Computed values

Within r2SCANh, Au8Sc7NbS16 (space group C2/m) is found to have a maximum magnetic moment on an individual atom of 1.12 μB and a μ_0M_s of 0.00 T.